Simulation summary

Task: estimate the r2SCAN+rVV10 result for a surface Si atom (bonded to 3 Co and 2 Si, and to Sn of the adsorbate; 0.1 Å below the adsorbate-free surface's top heavy atom) beside reacted Sn(NMe2)4 (split into C6H18N3Sn (on Co and Si) and C2H6N (on Si)) on CoSi2(111) (bare, Si-Co-Si termination) (adsorbed at a surface density of 0.91 × 10¹⁴ per cm²) (remark: other products may be lower).
Answer: shortest bond length Si-Co 2.19 Å, longest bond length Si-Co 2.34 Å, shortest bond length Si-Si 2.51 Å, longest bond length Si-Si 2.55 Å and bond length Si-Sn (to the adsorbate) 2.70 Å